Computed values

With r2SCAN-D4/SMD//B3LYP-D4, we obtain for the aqueous cleavage of the Si-O bond of Si(OSiH3)3-OH (a cluster model of SiO2) by NH2O⁻ (3 further explicit waters, etchant at 1 mol/L, associative path) (remark: this method missed its lab check) an effective activation Gibbs energy at 25 °C (maximum rise above the lowest preceding minimum, reactants included) of 87.0 kJ mol⁻¹ and a log10(k_Eyring/s⁻¹) per bond at 25 °C with 1 mol/L etchant of -2.5. Calculations on the aqueous cleavage of the Ge-Ge bond of Ge(OGeH3)3-GeH3 (a cluster model of germanium under its native oxide) by HF (3 additional explicit water molecules, 1 M etchant, associative mechanism) with ωB97M-V/SMD//B3LYP-D4 (remark: this method missed its lab check; ωB97M-V's barriers for Ge and SiGe are far above those from measured etch rates) yield an effective activation Gibbs energy at 25 °C (maximum rise above the lowest preceding minimum, reactants included) of 156.8 kJ mol⁻¹, a log10(k_Eyring/s⁻¹) per bond at 25 °C with 1 mol/L etchant of -14.7 and a log_10 of the per-bond second-order Eyring rate constant (M⁻¹ s⁻¹) at 25 °C in the dilute limit of -14.7. Calculations on acidic Zr–O hydrolysis (cluster: Zr(OH)3-OZr(OH)3, model for: ZrO2, etchant: aq. H3O⁺) (hydrolysis in 1 M etchant with 2 extra explicit solvent waters) with ωB97M-V/SMD//B3LYP-D4 (remark: this method missed its lab check; the metal has fewer neighbors than in many solids, so may react far more easily than its film; the metal may hold too few waters; ωB97M-V's barriers on metals are below measured ones; forms with a further bridge, which can be much lower, were left out) yield an effective activation Gibbs energy at 25 °C (maximum rise above the lowest preceding minimum, reactants included) of 46.6 kJ mol⁻¹ and a log10(k_Eyring/s⁻¹) per bond at 25 °C with 1 mol/L etchant of 4.6. With r2SCAN-D4/SMD//B3LYP-D4, we obtain for Si–O bond cleavage in Si(OH)3-OSi(OH)3 (a cluster model of SiO2) by HF in aqueous solution (2 additional explicit water molecules, 1 M etchant, associative mechanism) (remark: this method missed its lab check) an effective activation Gibbs energy at 25 °C (maximum rise above the lowest preceding minimum, reactants included) of 48.1 kJ mol⁻¹ and a log10(k_Eyring/s⁻¹) per bond at 25 °C with 1 mol/L etchant of 4.4. With PBE0-D3(BJ)/SMD//B3LYP-D4, we obtain for Ga–N bond cleavage in GaCl2(H2O)-NHGa(OH)2(H2O) (a cluster model of GaN) by HCl in aqueous solution (with 3 extra waters treated explicitly, 1 mol L⁻¹ preassembled etchant, metal first coordinates the incoming group) (remark: this method missed its lab check; the metal has fewer neighbors than in many solids, so may react far more easily than its film; the metal may hold too few waters; ωB97M-V's barriers on metals are below measured ones; forms with a further bridge, which can be much lower, were left out) an effective activation Gibbs energy at 25 °C (maximum rise above the lowest preceding minimum, reactants included) of 71.0 kJ mol⁻¹ and a log10 of the per-bond transition state theory rate in s⁻¹ at 25 °C with 1 M preformed etchant complex of 0.3. Calculations on Si–Ge bond cleavage in SiH2(OH)-Ge(SiH3)3 (a cluster model of SiGe) by F⁻ in aqueous solution (3 additional explicit water molecules, 1 M etchant, associative mechanism) with r2SCAN-D4/SMD//B3LYP-D4 (remark: this method missed its lab check; ωB97M-V's barriers for Ge and SiGe are far above those from measured etch rates) yield an effective activation Gibbs energy at 25 °C (maximum rise above the lowest preceding minimum, reactants included) of 32.4 kJ mol⁻¹ and a log10(k_Eyring/s⁻¹) per bond at 25 °C with 1 mol/L etchant of 7.1. With PBE0-D3(BJ)/SMD//B3LYP-D4, we obtain for the aqueous cleavage of the Ta-O bond of TaO(OH)2-OTaO(OH)2 (a cluster model of Ta2O5) by H3PO4 (2 further explicit waters, etchant at 1 mol/L, a path on which the metal first binds the new group) (remark: this method missed its lab check; a lower path may exist; the metal has fewer neighbors than in many solids, so may react far more easily than its film; the metal may hold too few waters; ωB97M-V's barriers on metals are below measured ones; forms with a further bridge, which can be much lower, were left out) an effective activation Gibbs energy at 25 °C (maximum rise above the lowest preceding minimum, reactants included) of 64.3 kJ mol⁻¹ and a log10(k_Eyring/s⁻¹) per bond at 25 °C with 1 mol/L etchant of 1.5. With ωB97M-V/C-PCM//B3LYP-D4, we obtain for Si-H bond scission in Si(SiH3)2(OH)-H by OH⁻ and N(CH3)4⁺ in aqueous solution (model of silicon) (3 extra explicit H2O, [preassociated etchant] = 1 M, associative mechanism) (remark: this method missed its lab check; rough, as its top isn't a saddle) an effective activation Gibbs energy at 25 °C (maximum rise above the lowest preceding minimum, reactants included) of 50.4 kJ mol⁻¹ and a log10 of the per-bond transition state theory rate in s⁻¹ at 25 °C with 1 M preformed etchant complex of 4.0. Calculations on aqueous H2O2–HF oxidation of the Ge–H bond of Ge(GeH3)3–H as a molecular model of germanium (one-step oxidation by 1 molar preassociated etchant with 3 added explicit waters) with PBE0-D3(BJ)/SMD//B3LYP-D4 (remark: this method missed its lab check; B3LYP-D4 and ωB97M-V disagree, so the saddle may be misplaced; ωB97M-V's barriers for Ge and SiGe are far above those from measured etch rates) yield an effective activation Gibbs energy at 25 °C (maximum rise above the lowest preceding minimum, reactants included) of 108.6 kJ mol⁻¹ and a log10 of the per-bond transition state theory rate in s⁻¹ at 25 °C with 1 M preformed etchant complex of -6.2. With r2SCAN-D4/SMD//B3LYP-D4, we obtain for the aqueous cleavage of the W-O bond of WO2(OH)-OWO2OH (a cluster model of WO3) by HF2⁻ (4 further explicit waters, etchant at 1 mol/L, a path on which the metal first binds the new group) (remark: this method missed its lab check; the metal has fewer neighbors than in many solids, so may react far more easily than its film; the metal may hold too few waters; ωB97M-V's barriers on metals are below measured ones; forms with a further bridge, which can be much lower, were left out) an effective activation Gibbs energy at 25 °C (maximum rise above the lowest preceding minimum, reactants included) of 47.2 kJ mol⁻¹ and a log10(k_Eyring/s⁻¹) per bond at 25 °C with 1 mol/L etchant of 4.5. Calculations on the aqueous reaction Si(OH)3-OH + H3PO4 (Si-O bond cleavage) (2 additional explicit water molecules, 1 M etchant, associative mechanism) with PBE0-D3(BJ)/SMD//B3LYP-D4 (remark: this method missed its lab check) yield an effective activation Gibbs energy at 25 °C (maximum rise above the lowest preceding minimum, reactants included) of 50.3 kJ mol⁻¹ and a log10(k_Eyring/s⁻¹) per bond at 25 °C with 1 mol/L etchant of 4.0. Calculations on the acid (H3O⁺) hydrolysis of the Hf–O bond of the Hf silicate cluster model HfF3–OSi(OH)3 in water (hydrolysis in 1 M etchant with 3 extra explicit solvent waters) with ωB97M-V/SMD//B3LYP-D4 (remark: this method missed its lab check; B3LYP-D4 and ωB97M-V disagree, so the saddle may be misplaced; the metal has fewer neighbors than in many solids, so may react far more easily than its film; the metal may hold too few waters; ωB97M-V's barriers on metals are below measured ones; forms with a further bridge, which can be much lower, were left out) yield an effective activation Gibbs energy at 25 °C (maximum rise above the lowest preceding minimum, reactants included) of 10.2 kJ mol⁻¹ and a log10(k_Eyring/s⁻¹) per bond at 25 °C with 1 mol/L etchant of 11.0.